TlIn5S7 [P21/m] was studied in r2SCAN, where its non-SOC r2SCAN band gap equals 0.97 eV.

Within r²SCAN with spin–orbit coupling, BeB$_{2}$C$_{2}$ [Pmmn] is found to have a r²SCAN bandgap including SOC of 0.41 eV.